Computed values

Calculations on dolomite C2CaMgO6 (#148) with r2SCAN+rVV10 yield a computed minimum direct energy gap of 6.24 eV.
Calculations on CHf4N3 (#194) with r2SCAN meta-GGA yield a bulk modulus B0 of 267 GPa.
Calculations on the (001) facet of CHfZr (#74) with r2SCAN meta-GGA yield a specific surface energy of 1.94 J/m².
Calculations on BaCuK (#164) with r2SCAN meta-GGA yield a shear modulus μ of 3.3 GPa and an elastic modulus of 9 GPa.
With r2SCAN+U+rVV10, we obtain for CrReOF5·4H2O (#4) (remark: the magnetic order is undecided) a maximum magnetic moment on an individual atom of 2.48 μB, a net magnetization of 0.27 T and an energy by which FM order is favored over the best competing order of 0.0 meV per magnetic atom.
Calculations on the (101) facet of Mn4RuW5 (#123) with r2SCAN meta-GGA yield a specific surface energy of 2.71 J/m².
With r2SCAN meta-GGA, we obtain for the (113) facet of ordered Sr0.5Ca0.5O2 (#123) (remark: perhaps lowered by a distortion) a specific surface energy of 0.65 J/m².
Calculations on Mg4O5V (#166) (bands: r2scan, kelvin: 600) with r2SCAN+DMFT on the frontier bands at 600 K, paramagnetic yield a long-lived μ_loc (DMFT, frontier bands) of 3 μB.
With r2SCAN meta-GGA, we obtain for the (010) facet of Ba2FeLiN3Zn (#9) a specific surface energy of 0.74 J/m².
With r2SCAN meta-GGA, we obtain for the (11-20) surface of CdAlSbTe (R3m) an E_vac − E_VBM of 5.29 eV.
Calculations on P2PtSi3 (#1) with r2SCAN meta-GGA yield a bulk modulus B0 of 134 GPa.
With r2SCAN meta-GGA, we obtain for the (10-13) facet of GaGdZn (#194) a specific surface energy of 1.24 J/m².
With r2SCAN+rVV10, we obtain for the (111) facet of AuSbSr2 (#225) a specific surface energy of 0.65 J/m².
Calculations on F6Li2Pb (#162) with r2SCAN meta-GGA yield a formation energy per atom of -2.64 eV/atom.
Calculations on alpha-MnNaO2 with r2SCAN meta-GGA yield a formation energy per atom of -2.09 eV/atom.
With r2SCAN+U, we obtain for CuKO2 (#63) a magnetic moment per atom of 0.00 μB/atom.
Calculations on Mn5O8 (C2/m) with r2SCAN+U+rVV10 yield a bulk modulus B0 of 163 GPa.
With r2SCAN meta-GGA, we obtain for AlCo2Fe2 (#166) a maximum magnetic moment on an individual atom of 2.93 μB, a net magnetization of 1.61 T, a spin polarization ratio at the Fermi energy (absolute value) of 2 % and an energy by which FM order is favored over the best competing order of 114 meV per magnetic atom.
With r2SCAN meta-GGA, we obtain for Na4SnS4 (P-421c) a bulk modulus B0 of 26 GPa.
With diffusion Monte Carlo on cohesion (with LDA's fixed nodes), we obtain for reidite (ZrSiO4) (I41/a) a cohesive energy E_coh from diffusion quantum Monte Carlo of 7.09 eV/atom.
Calculations on the (001) surface of scheelite-type KTcO4 (I41/a) with r2SCAN meta-GGA yield an E_vac − E_VBM of 7.92 eV.
With r2SCAN meta-GGA, we obtain for the (0001) facet of C6Mn20W3 (#166) a specific surface energy of 1.72 J/m².
Calculations on the (110) facet of KSb2Se4 (#2) with r2SCAN meta-GGA yield a specific surface energy of 0.18 J/m².
With r2SCAN+U, we obtain for NbO8V3 (#10) a shear modulus μ of 108 GPa and an elastic modulus of 277 GPa.
With r2SCAN meta-GGA, we obtain for the (001) surface of Cu2CdSnSe3S (Cm) a specific surface energy of 0.28 J/m².
With r2SCAN meta-GGA, we obtain for Ag2CdSSe3Si (#8) a bulk modulus B0 of 55 GPa.
Calculations on the (100) facet of Al2Cu9Y3 (#71) with r2SCAN meta-GGA yield a vacuum work function of 3.95 eV.
With PBEsol+DMFT at 600 K with a fixed double counting, we obtain for B2GeMn5 (#140) a magnetic-ion PDOS normalized to the total DOS at the poorer DMFT gap edge (0 when the gap is absent or determined by a wide band) of 0.00 %.
Calculations on CaNaO4V (#63) with HSE06 hybrid DFT yield a computed minimum direct energy gap of 5.34 eV.
Calculations on Cl4GdNa (#2) with r2SCAN+rVV10 yield an atomic volume of 24.8 Å3/atom.
Calculations on MgNi2O4 (I41/amd) (double counting: following, bands: r2scan, kelvin: 600) with r2SCAN+DMFT at 600 K yield a magnetic-ion PDOS normalized to the total DOS at the poorer DMFT gap edge (0 when the gap is absent or determined by a wide band) of 57 %.
With HSE06 hybrid DFT, we obtain for CuPt-ordered Ga0.5Al0.5As a computed bandgap of 1.72 eV.